DFT results

MoSeS (space group C2/m), -1% biaxial strain in the (100) plane by r²SCAN+D3(BJ) (remark: doubtful) → conduction-band effective mass 0.57 m0
trigonal Ge2As2Te5 (space group P-3m1, trigonal), +1.6% biaxial strain in the (0001) plane, other dimensions held by rev-vdW-DF2 (remark: doubtful: the gap is so narrow that the bands may be inverted) → conduction-band effective mass 0.07 m0
trigonal InBN2 (space group P3m1, trigonal) by PBE → conduction-band effective mass 0.18 m0
monoclinic Sc2InAl2N5 (scandium indium aluminum nitride) (space group C2/m, monoclinic), +1% biaxial strain in the (010) plane by PBE → conduction-band effective mass 0.55 m0
h-BN (space group P63/mmc) by rev-vdW-DF2 → conduction-band effective mass 0.52 m0
monoclinic ordered MgBr0.5Cl1.5 (space group C2/m, monoclinic) by PBE+D3(BJ) → conduction-band effective mass 0.35 m0
beta-Ge3N4 (space group P63/m) by PBE → conduction-band effective mass 0.23 m0
CdSn2MgO4 (space group Imm2) by LDA → conduction-band effective mass 2.04 m0